{"compound": "Mo", "space_group": "Im-3m", "system": "ordered alloy formed by replacing 1 out of every 16 Mo atoms with Rh, charge-neutral Mo15Rh cell with Pm-3m symmetry, uniaxial tensile loading along [100], all other stress components relaxed to zero", "method": "DFT-r2SCAN", "bond length d of the most stretched Mo–Mo pair at a tensile strain of 11.2% [Å]": 3.586, "bond length d of the most stretched Mo–Mo pair at a tensile strain of 12.5% [Å]": 3.638, "bond length d of the most stretched Mo–Mo pair at a tensile strain of 13.8% [Å]": 3.687, "bond length d of the most stretched Mo–Mo pair at a tensile strain of 15% [Å]": 3.731}